Computed values

Calculations on AgZnGaSe3 [Cm] with an optimally tuned hybrid (PBE-based) yield a tuned fraction of short-range exact exchange of 32.1 % and a WF spread Ω for the orbital used to tune the hybrid of 2.53 Å².
With an optimally tuned hybrid (PBE-based), we obtain for CuGeON [Pmc2_1, orthorhombic] a tuned fraction of short-range exact exchange of 28.7 % and a WF spread Ω for the orbital used to tune the hybrid of 0.65 Å².
With an optimally tuned hybrid (PBE-based), we obtain for K2NaAlAs2 [Ibam] a tuned fraction of short-range exact exchange of 31.4 % and a WF spread Ω for the orbital used to tune the hybrid of 3.37 Å².
With an optimally tuned hybrid (PBE-based), we obtain for SrSHBr [P6_3mc, hexagonal] a tuned fraction of short-range exact exchange of 41.5 % and a WF spread Ω for the orbital used to tune the hybrid of 2.05 Å².
Calculations on Al5As3Se3 [Pmm2] with an optimally tuned hybrid (PBE-based) yield a tuned fraction of short-range exact exchange of 40.4 % and a WF spread Ω for the orbital used to tune the hybrid of 2.26 Å².
Calculations on ordered Cd0.5Zn0.5Se0.5S0.5 [R3m, rhombohedral] with an optimally tuned hybrid (PBE-based) yield a tuned fraction of short-range exact exchange of 33.8 % and a WF spread Ω for the orbital used to tune the hybrid of 2.95 Å².
With an optimally tuned hybrid (PBE-based), we obtain for VZn2N3 [Cmc2_1, orthorhombic] a tuned fraction of short-range exact exchange of 14.6 % and a WF spread Ω for the orbital used to tune the hybrid of 1.72 Å².
Calculations on BeCu2SiTe4 [I-42m, tetragonal] with an optimally tuned hybrid (PBE-based) yield a tuned fraction of short-range exact exchange of 31.0 % and a WF spread Ω for the orbital used to tune the hybrid of 3.06 Å².
With an optimally tuned hybrid (PBE-based), we obtain for gamma-magnesium orthogermanate a tuned fraction of short-range exact exchange of 31.7 % and a WF spread Ω for the orbital used to tune the hybrid of 0.86 Å².
Calculations on Mo2YSbO9 [C2/c, monoclinic] with an optimally tuned hybrid (PBE-based) yield a tuned fraction of short-range exact exchange of 24.2 % and a WF spread Ω for the orbital used to tune the hybrid of 0.99 Å².
With an optimally tuned hybrid (PBE-based), we obtain for ordered Ga0.5Al0.5N [P3m1, trigonal] a tuned fraction of short-range exact exchange of 28.2 % and a WF spread Ω for the orbital used to tune the hybrid of 1.32 Å².
Calculations on AlZnCuTe3 [Cm, monoclinic] with an optimally tuned hybrid (PBE-based) yield a tuned fraction of short-range exact exchange of 32.3 % and a WF spread Ω for the orbital used to tune the hybrid of 3.13 Å².
With an optimally tuned hybrid (PBE-based), we obtain for PbFCl-type zirconium oxysulfide a tuned fraction of short-range exact exchange of 22.2 % and a WF spread Ω for the orbital used to tune the hybrid of 2.45 Å².
Calculations on barium antimonate [P-31m, trigonal] with an optimally tuned hybrid (PBE-based) yield a tuned fraction of short-range exact exchange of 26.0 % and a WF spread Ω for the orbital used to tune the hybrid of 0.94 Å².
Calculations on ZnCuAgGeTe4 [I-4, tetragonal] with an optimally tuned hybrid (PBE-based) yield a tuned fraction of short-range exact exchange of 30.1 % and a WF spread Ω for the orbital used to tune the hybrid of 3.20 Å².
Calculations on MgZn4O5 [P3m1] with an optimally tuned hybrid (PBE-based) yield a tuned fraction of short-range exact exchange of 36.7 % and a WF spread Ω for the orbital used to tune the hybrid of 0.88 Å².